## W2Ge (space group P-31m)
DFT (PBEsol) results
density of states within about 0.2 eV of the Fermi level: 0.514 states/eV per atom

## LiZnAs (space group P63mc)
DFT (PBEsol) results
elastic constant C13: 23.72 GPa
elastic constant C33: 119.8 GPa
elastic constant C44: 37.58 GPa
Poisson's ratio (Hill average): 0.251
longitudinal speed of sound in a polycrystal: 4.758 km/s
transverse speed of sound in a polycrystal: 2.744 km/s

## Sn2InLu (space group P4/nmm)
HISS+SOC results
calculated band gap: 0.00 eV

## C18H8N4Te2 (space group C2/m), (001) plane strained biaxially by -2%
r2SCAN+D3(BJ) results
lattice constant a: 10.83 Å
lattice constant b: 18.56 Å
lattice constant c: 3.367 Å
density: 2.643 g/cm³
mean distance to the nearest neighbour: 1.271 Å
shortest distance from N to its first shell of neighbours: 1.301 Å

## Cs4Ag2AsBi (space group Amm2)
CAM-B3LYP results
calculated band gap: 3.74 eV

## Mg3RuPd2Pb3 (space group P-62m)
r2SCAN meta-GGA results
volume: 19.8 Å³/atom

## La3Cu2Cd4 (space group C2/m)
r2SCAN meta-GGA results
density: 7.382 g/cm³
mean distance to the nearest neighbour: 2.905 Å
lattice constant a: 11.28 Å
lattice constant b: 4.820 Å
lattice constant c: 9.126 Å
β of the conventional cell: 115.8 °

## Hf4Ni3 (space group P6/mmm), on the lattice of Ta4Ni3
MACE-MPA-0 (machine-learned potential) results
shear modulus (Hill average): 66.22 GPa
Young's modulus (Hill average): 180.8 GPa
elastic constant C11: 357.5 GPa
elastic constant C12: 169.5 GPa
elastic constant C13: 154.4 GPa
elastic constant C33: 342.7 GPa

## NiTa7 (space group Im-3m)
BEEF-vdW results
volume: 17.5 Å³/atom

## C6H6BrN (space group P2_1/m), at 1.5 gigapascals
rVV10 results
remark: doubtful: two programs disagree under rVV10
mean electron effective mass: 2.93 m_e

## Be7HgS6Se2 (space group P3m1)
DFT (PBEsol) results
formation energy: -0.86 eV/atom

## Cu3NbO4 (space group I-42m)
MACE-MPA-0+D3(BJ) (machine-learned potential) results
formation energy: -1.23 eV/atom